{"formula": "elementary step *HF → *F + *H on Ir(111)", "xc": "rev-vdW-DF2", "remark": "this method missed its lab check", "Ea from the adsorbed reactant [eV]": 0.50, "apparent activation barrier, referenced to the gas-phase reactant [eV]": 0.34}
{"formula": "elementary step *PH → *H + *P on the Co/Si-terminated (100) surface of CoSi", "xc": "RPBE//rev-vdW-DF2", "Ea from the adsorbed reactant [eV]": 0.02}
{"formula": "surface reaction CHC(O)CF2O_ads → CHC(CF2)O_ads + O_ads on single-crystal Cu(111)", "xc": "r2SCAN+rVV10//rev-vdW-DF2", "remark": "the same calculation in rev-vdW-DF2 missed its lab check", "Ea from the adsorbed reactant [eV]": 1.71}
{"formula": "reaction AlCl* → Al* + Cl* on the Al/Rh-terminated RhAl(110) surface", "xc": "optB88-vdW//rev-vdW-DF2", "remark": "the same calculation in rev-vdW-DF2 missed its lab check", "Ea from the adsorbed reactant [eV]": 0.96, "apparent activation barrier, referenced to the gas-phase reactant [eV]": -2.00}
{"formula": "Al(CH3CH(CH2)CH3)2(Cp)* → Al(CH3CH(CH2)CH3)2* + (Cp)* on the Al/Co-terminated CoAl(110) surface", "xc": "RPBE//rev-vdW-DF2", "remark": "the barrier may be too low, as DFT didn't follow the whole path", "Ea from the adsorbed reactant [eV]": 0.07, "apparent activation barrier, referenced to the gas-phase reactant [eV]": -0.32}
{"formula": "surface reaction Nb(CH3)Cl2_ads → NbCl2_ads + CH3_ads on NbSi2(10-12), Si termination", "xc": "optB88-vdW//rev-vdW-DF2", "remark": "the same calculation in rev-vdW-DF2 missed its lab check; the surface itself rearranges", "Ea from the adsorbed reactant [eV]": 0.72}
{"formula": "C2H4* → CH2CH* + H* on the Si-terminated NiSi2(111) surface", "xc": "r2SCAN+rVV10//rev-vdW-DF2", "remark": "the same calculation in rev-vdW-DF2 missed its lab check", "Ea from the adsorbed reactant [eV]": 1.41, "apparent activation barrier, referenced to the gas-phase reactant [eV]": 0.10}
{"formula": "reaction H2* → 2 H* on Ru(0001) precovered with 1.3 chd per nm²", "case": "1.59 nm² cell, chd: 1,3-cyclohexadiene", "xc": "optB88-vdW//rev-vdW-DF2", "remark": "the same calculation in rev-vdW-DF2 missed its lab check on clean surfaces' barriers; the search may have missed a lower arrangement of the layer", "Ea from the adsorbed reactant [eV]": 0.01, "transition-state energy relative to the separately adsorbed products [eV]": 0.67, "apparent activation barrier, referenced to the gas-phase reactant [eV]": -0.37}